Ba2CaSb2 [No. 72] by HSE → computed least direct gap 1.16 eV, computed band gap with spin-orbit coupling 1.10 eV, computed least direct gap with spin-orbit coupling 1.10 eV
AuBrCl3Fe [No. 1] by HSE → computed least direct gap 2.61 eV, computed band gap with spin-orbit coupling 2.35 eV
K2RaNb2O7 [I4/mmm] by HSE → computed least direct gap 3.00 eV, computed band gap with spin-orbit coupling 2.51 eV, computed least direct gap with spin-orbit coupling 2.78 eV
Bi2MnNaO6 [No. 146] by r2SCAN+U → computed least direct gap 0.81 eV, computed band gap with spin-orbit coupling 0.61 eV
AgNO2 (silver nitrite) [No. 5] by r2SCAN+rVV10 → computed least direct gap 1.95 eV
antifluorite dimagnesium carbide by HSE → computed least direct gap 2.31 eV, computed band gap with spin-orbit coupling 1.40 eV
RaS2Se [No. 113] by HSE → computed least direct gap 2.32 eV, computed band gap with spin-orbit coupling 2.28 eV, computed least direct gap with spin-orbit coupling 2.28 eV
CsReCl4 [Ama2] by r2SCAN+rVV10 → computed least direct gap 1.31 eV, computed band gap with spin-orbit coupling 1.22 eV